First-principles data

r2SCAN+D4 predicts that VO$_2$F·H$_2$O (#7) has an energy of formation of -2.00 eV per atom.
GW (G0W0@r2SCAN) predicts that YTaO$_4$ (#141) has a calculated band gap of 6.73 eV. Experiment gives YTaO4 (phase not stated) an optical gap of 5.1 eV (undoped, absorption and luminescence spectra).
the study of doping limits (r2SCAN, against HSE06's band edges) gives Mg$_5$InGa$_6$Al$_3$Te$_{20}$ (#5) a n-type doping limit below the conduction-band bottom of 0.77 eV, a p-type doping limit above the valence-band top of 1.05 eV and a lower doping limit of 0.77 eV.
r2SCAN+U predicts that V2WO8 (P-3m1) has a net moment of 0.00 μB per atom.
r2SCAN meta-GGA gives Gd$_2$UO$_6$ (#164) a density of 9.09 g/cm³, an energy above competing phases of 10 meV/atom and a cohesive energy of 7.06 eV/atom.
r2SCAN+U gives Fe$_{12}$VO$_4$(PO$_4$)$_7$ (#1) a largest atomic moment of 3.50 μB, a magnetisation of 0.00 T and a lead of parallel spins over the best other order of -11 meV per magnetic atom.
HSE06+D3 predicts that Be2AuAlTe4 (I-42m) has a calculated band gap of 1.95 eV.
r2SCAN meta-GGA predicts that BaPd$_2$Pt$_6$HgSi$_8$ (#1) has a density of 9.93 g/cm³, an energy above competing phases of 31 meV/atom, a cohesive energy of 5.25 eV/atom and a states at Fermi level of 0.16 per eV per atom.
r2SCAN+rVV10 gives CsNi$_{27}$Sn$_9$Te$_{18}$ (#187) a calculated band gap of 0.00 eV.
the Bethe-Salpeter equation (on r2SCAN's bands) predicts that Au$_4$Sb$_4$P$_8$IF$_{47}$ (#1) has a binding energy of the lowest singlet exciton by the Bethe-Salpeter equation of 2.092 eV, a height of the first bright exciton above the lowest singlet of 633 meV, a separation of the lowest singlet from the first that isn't dark of 633 meV, a total oscillator strength of the first bright exciton of 0.13 per nm³, a best-polarised oscillator strength of the first bright exciton of 0.4 per nm³ and a height of the lowest singlet exciton above the lowest triplet of 292.0 meV.
r2SCAN meta-GGA predicts that BaLa2Co5NiSi6 (I-4m2) (remark: the magnetic order is undecided) has a net moment of 0.00 μB per atom.
HSE06 hybrid DFT gives Ca$_4$Al$_6$O$_{12}$(O$_2$) (#42) a volume of 14.8 Å³ per atom.
r2SCAN+U predicts that CoAs$_2$O$_6$ (#162) has a shear modulus of 86 GPa and a Young's modulus of 221 GPa.
HSE06 hybrid DFT gives Tl$_{10}$Sr$_{12}$O$_{17}$ (#12) an energy of formation of -1.89 eV per atom.
r2SCAN meta-GGA predicts that K5Li3Ba4Mg4H24 (R3m) has an electronic permittivity by r2SCAN of 3.66.
r2SCAN meta-GGA gives RbBa$_3$V$_2$ReO$_{12}$ (#164) a volume of 16.9 Å³ per atom.
HSE06 hybrid DFT predicts that Ca$_7$Sb$_8$O$_{27}$ (#160) has a density of 5.08 g/cm³ and an energy above competing phases of 92 meV/atom.
r2SCAN meta-GGA predicts that Ga2Ti4N3 (R-3m) has an energy of formation of -1.43 eV per atom.
r2SCAN+rVV10 predicts that K$_{14}$Zn$_3$As$_6$O (#148) has a net moment of 0.00 μB per atom.
r2SCAN+rVV10 gives CsV8MoSn6Sb5 (Cmmm) a calculated band gap of 0.00 eV.
r2SCAN meta-GGA gives LaOBr (#129) an energy of formation of -3.29 eV per atom.
r2SCAN meta-GGA gives Pd$_3$Cu (#164) a shear modulus of 56 GPa and a Young's modulus of 152 GPa.
r2SCAN meta-GGA gives a (001) slab of Y$_3$Ni$_8$Ge$_8$ (#139) (spin-unpolarized) a surface energy of 1.46 J/m².
r2SCAN meta-GGA predicts that a (101) slab of AlSF (#131) has an ionization potential of 7.26 eV.